First-principles data

## bare TiN(100), reaction Hf(OtBu)4 → Hf(OtBu)3* + OtBu* (Hf(OtBu)4 = tetrakis(tert-butoxo)hafnium), 1.78 nm² cell
optB88-vdW//r2SCAN+rVV10 results
remark: not checked against measurements
energy change of reaction from isolated reactants to adsorbed products: -2.57 eV

## a-HfO<sub>2</sub> (6.7 OH/nm²), reaction O-H* + Hf(NMe2)4 → O-Hf(NMe2)3* + HNMe2 (Hf(NMe2)4 = tetrakis(dimethylamido)hafnium) at a full inhibitor layer of (3-aminopropyl)triethoxysilane (bound by APTES + H* → SiC7H18NO2* + C2H6O; 1.7 per nm²), less one molecule per cell,, 1.19 nm² periodic slab, gas held at 10 Pa
transition-state theory on r2SCAN+rVV10 results
remark: not checked against measurements; one patch of a glass that a learned potential made; the reference layer relaxed to a lower form; with estimated vibrations
log10(r<sub>net</sub> / s⁻¹) per site at 150 °C, competing reactions neglected: 4.1
log10(r<sub>net</sub> / s⁻¹) per site at 250 °C, competing reactions neglected: 4.1
log10(r<sub>net</sub> / s⁻¹) per site at 350 °C, competing reactions neglected: 3.5